First-principles data

- In-Zn-O in the amorphous phase (In:Zn at. ratio 1:3), Zn atom (bonded to 4 O; 3.62 Å from the defect) at an O vacancy (charge 0; the missing O was bonded to 2 In and 2 Zn; nearest metals In at 1.5 Å, In at 2.0 Å, Zn at 2.5 Å, Zn at 2.9 Å and Zn at 3.0 Å): LAK on r2SCAN geometries (remark: such values missed their lab check; a learned potential made the glass; includes a lasting rearrangement of the glass) C_Q(⁶⁷Zn) -11.4 MHz
- Ga-Zn-O in the amorphous phase (Ga:Zn at. ratio 1:2), Zn atom (bonded to 4 O at 1.91 to 2.13 Å), quenched sample no. 7, free of defects: r²SCAN (remark: such values missed their lab check; a learned potential made the glass) C_Q(⁶⁷Zn) 17.8 MHz, asymmetry parameter η of the electric field gradient tensor 0.27
- Ga-Zn-O in the amorphous phase (Ga:Zn at. ratio 1:5), Zn atom (bonded to 4 O; 3.09 Å from the defect) at an O vacancy holding one H (charge -1; as H on metal; the missing O was bonded to 1 Ga and 3 Zn; nearest metals Ga at 1.7 Å, Zn at 1.8 Å, Zn at 2.3 Å, Zn at 2.6 Å and Zn at 3.1 Å): LAK on r2SCAN geometries (remark: such values missed their lab check; a learned potential made the glass; it may ionize in a larger cell; metals trap two of the electrons, and in HSE06 such forms are almost never as stable as charge +1) C_Q(⁶⁷Zn) 18.6 MHz
- In-Zn-O in the amorphous phase (In:Zn at. ratio 1:5), Zn atom (bonded to 4 O; to 3 O without the defect; 3.40 Å from the defect) at interstitial H (charge -1; as H on metal; nearest metals Zn at 1.7 Å, Zn at 1.7 Å, Zn at 1.7 Å, Zn at 3.3 Å and Zn at 3.4 Å): r²SCAN (remark: such values missed their lab check; a learned potential made the glass; usually not the lowest form at this charge; the sign means little, as η is near 1) C_Q(⁶⁷Zn) -12.5 MHz, asymmetry parameter η of the electric field gradient tensor 0.90